PBEsol ΔSCF on r2SCAN+rVV10 geometries predicts that a Cl atom (bonded to Zr) of intact adsorbed ZrCl4 on bare α-Al2O3(0001) (coverage 0.73 per nm²) (remark: not checked against measurements) has a Cl 2p3/2 binding energy shift relative to Cl bonded to Zr in gas-phase ZrCl4 of -2.65 eV.
LAK with a full core hole on r2SCAN geometries gives the O atom (of those within 4 Å) whose 1s level changes most at an O vacancy (charge 0) in amorphous In-Zn oxide (In:Zn = 1:3) (remark: such values missed their lab check; a learned potential made the glass; most sites may ionize in a larger cell; some sites aren't minima in HSE06; some sites include a lasting rearrangement of the glass) a variability (1 SD) of the shift in the intensity-weighted mean energy of the O K-edge absorption across 16 sites of 0.14 eV, a shift in the centre of gravity of the O K-edge absorption with respect to the same atom in the absence of the defect, mean across the 3 sites with 3 In and 1 Zn bonded neighbours of -0.03 eV, a shift in the centre of gravity of the O K-edge absorption with respect to the same atom in the absence of the defect, mean across the 8 sites with 1 In and 3 Zn bonded neighbours of -0.02 eV and a shift of the centroid of the O K-edge absorption (relative to the same atom without the defect, mean over the 3 sites where it's bonded to 4 Zn) of -0.03 eV.
LC-ωPBE-D3(BJ)/SMD//B3LYP-D4 with no outer waters gives the aqueous conversion of [MnCl2(H2O)4] (octahedral, sextet) to [MnCl2(H2O)2] (tetrahedral, sextet) (H₂O(l) used to balance the equation) (remark: not checked against measurements) a change in standard Gibbs free energy at 25 °C of -5.9 kJ mol⁻¹.
r2SCAN+rVV10 predicts that zinc blende AlN with Mg on 16.7% of the cation sites and V on 8.33% of the cation sites (stress-free, one quasi-random Al36Mg8V4N48 cell) has an effective coordination number of nitrogen of 3.7 and an average first-shell bond length of N of 1.897 angstrom.
PBEsol on HSE06 geometries gives Cu on Zn's site next to F on O's site in wurtzite ZnO (P63mc) (charge +1, spin 1/2, about Cs symmetry, nucleus: Zn with 4 O at 1.96 to 2.01 Å, 3.15 Å from the atom with the most spin, mean of 2 alike) (remark: the isotropic part lacks core polarization) a ⁶⁷Zn Fermi contact parameter a of -0.57 MHz and a ⁶⁷Zn dipolar hyperfine coupling T (A∥ = a_iso + 2T) of 1.45 MHz.
ωB97X-D3(BJ) predicts that gaseous InMe2(dmp)⁺ (doublet, cation of: (3-dimethylaminopropyl)dimethylindium (DADI)) has a θ_max(C–In–N) of 105 °.
r2SCAN with half a core hole predicts that an O atom (neighbours Zn at 1.95 Å (which has 5 O), Zn at 2.02 Å (4 O), Zn at 2.05 Å (4 O), In at 2.09 Å (5 O)) in amorphous In-Ga-Zn oxide (In:Ga:Zn = 1:1:4) (defect-free, quenched sample 3, 1 eV broadening, energy scale calibrated to ZnO's measured peak) (remark: not checked against measurements; a learned potential made the glass) has an O K-edge σ_abs at peak 1 of 3 of 1.21 Mb, a peak absorption cross section at the oxygen K edge (2nd peak out of 3) of 0.91 Mb and an O K-edge XANES intensity at the top of peak 3 of 3 (as a cross section) of 0.69 Mb.
r2SCAN on r2SCAN+rVV10 geometries gives a surface Ti atom (bonded to 5 O, and to N of the adsorbate; 1.0 Å below the adsorbate-free surface's top heavy atom) beside the adsorbed product of the step Hf(NMe2)4 → Hf(NMe2)3* + NMe2* on clean (110) face of TiO2 in the rutile structure (0.87 nm⁻² coverage) (remark: the product may have lower forms) a Ti Bader charge (ground state) of 2.24 e.